Calculated properties

Compound	Symmetry	System	Functional	Remark	Mean electron effective mass [electron masses]
Ge7C5	R3	-	DFT (r2SCAN)	-	0.33
CaPbHf2O6 (calcium lead hafnium oxide)	P4/mmm, no. 123	-	DFT (PBEsol)	doubtful	0.47
Tl2TeCl6	Fm-3m, no. 225	-1% uniaxial strain along [001]	GLLB-SC	-	0.50
GaScBN3	P3m1, no. 156	-	DFT (r2SCAN)	-	0.95
LiBeAs (lithium beryllium arsenide)	P4/nmm, no. 129	+1% uniaxial strain along [100]	DFT (LDA)	-	0.31
CaLa2SnO6	P21/c	-	DFT (PBE)	-	0.53
SrAl2HfO6 (strontium aluminum hafnium oxide)	P-3m1, no. 164	-	DFT (PBE)	-	1.39
NaAlO2	R3m	at 4.5 GPa	PBE+D3(BJ)	-	0.42
TiSiC2	Cm, no. 8	at 3 GPa	DFT (r2SCAN)	doubtful	4.93
ZrO2	Pbcn	-	PW91	-	1.45
GaAlB2N4	Amm2, no. 38	-1% uniaxial strain along [100]	DFT (PBEsol)	-	0.48
zirconium(IV) carbide	P63mc, no. 186	-3% biaxial strain in the (0001) plane, other dimensions held	DFT (PBEsol)	-	0.31
Al2SeS	P3m1, no. 156	+3% biaxial strain in the (0001) plane	r²SCAN+D3(BJ)	-	0.49
Zr3GeO8	P-4m2, no. 115	-	DFT (PBEsol)	-	0.35
K2TaAsO6	Fm-3m, no. 225	-	DFT (LDA)	-	0.36
MgSiO3	R3c	+2.4% biaxial strain in the (0001) plane	WC	-	0.40
B2NP	Ima2, no. 46	-	DFT (PBE)	-	0.38
SnSi4C5	I-4m2, no. 119	+1.5% biaxial strain in the (100) plane	DFT (LDA)	-	0.30
Sr2HfSnO6 (strontium hafnium tin oxide)	C2/m, no. 12	at 8 GPa	DFT (PBE)	doubtful	0.41
HfZr2TiO8 (hafnium zirconium titanium oxide)	P2, no. 3	at 6 GPa	DFT (PBEsol)	-	0.76
HfZr2SiO8	Pmm2, no. 25	on the lattice of HfZr2TiO8	mBJ	-	0.49
SnSi2O6	C222, no. 21	-	DFT (PBEsol)	-	0.61
sinoite (disilicon dinitride oxide)	-	-	DFT (PBE)	-	0.45
SnPS3	Pc	-	r²SCAN+rVV10	-	0.72
WMoO6 (tungsten molybdenum oxide)	Pmm2, no. 25	+1.5% uniaxial strain along [001]	PBE+rVV10L+U	doubtful	0.26
AuLi5Cl6 (gold lithium chloride)	R3, no. 146	+2.4% uniaxial strain along [0001]	DFT (PBE)	-	0.60
Ga2AlBN4	P-6m2	-	rev-vdW-DF2	-	0.32
HfTiO4	C2/m	+0.8% biaxial strain in the (001) plane	rev-vdW-DF2	-	0.85
Mg3CdZn2O6 (magnesium cadmium zinc oxide)	Cm, no. 8	-	PBEsol+U	-	0.27
MnZnBr4 (manganese zinc bromide)	P2/m, no. 10	-	DFT (LDA)	doubtful	0.69
LaAlLu2O6 (lanthanum aluminum lutetium oxide)	Amm2, no. 38	-	PW91	-	0.54
CsRbLi4Cl6 (cesium rubidium lithium chloride)	C2/m, no. 12	-	DFT (LDA)	-	0.42